First-principles data

According to r²SCAN+D4, BaSrCu2S2F2 (space group P4mm, tetragonal) has a hole conductivity effective mass (directional harmonic mean) of 1.031 m_e.
According to BLYP, K2Li4BiSb (space group Pmm2, orthorhombic) (remark: doubtful) has a hole conductivity effective mass (directional harmonic mean) of 0.276 m_e.
According to PBEsol, NaGeP (space group P3m1, trigonal) has a hole conductivity effective mass (directional harmonic mean) of 0.458 m_e, a G_Hill of 26.30 GPa, an aggregate Young's modulus Y (VRH) of 65.16 GPa, a C11 of 110.0 GPa and a C12 of 23.97 GPa.
At the r²SCAN level, Sc2OSeF2 (space group R-3m, rhombohedral) shows a hole conductivity effective mass (directional harmonic mean) of 0.679 m_e.
According to vdW-DF-C09, K2NaLiSSe (space group Pmm2, orthorhombic) (remark: doubtful) has a hole conductivity effective mass (directional harmonic mean) of 1.270 m_e.
According to SOGGA, KAlSeTe (space group I212121, orthorhombic) has a hole conductivity effective mass (directional harmonic mean) of 0.592 m_e.
At the r²SCAN level, CsLiMgS2 (space group I-4m2, tetragonal) shows a hole conductivity effective mass (directional harmonic mean) of 1.609 m_e.
At the r²SCAN+D3(BJ)-ATM level, AuRhF4 (space group Cmmm, orthorhombic) (remark: doubtful) shows a hole conductivity effective mass (directional harmonic mean) of 2.179 m_e.
According to r²SCAN, Ga2Sc2BN5 (space group Imm2, orthorhombic) has a hole conductivity effective mass (directional harmonic mean) of 1.015 m_e.
At the SCAN+rVV10 level, Mg2PbSnSe4 (space group Pmm2, orthorhombic) shows a hole conductivity effective mass (directional harmonic mean) of 0.303 m_e.
At the mTASK level, SrS3 (space group Pc, monoclinic) shows a hole conductivity effective mass (directional harmonic mean) of 0.995 m_e.
According to WC, LiInTe2 (space group P3m1, trigonal) has a hole conductivity effective mass (directional harmonic mean) of 0.372 m_e.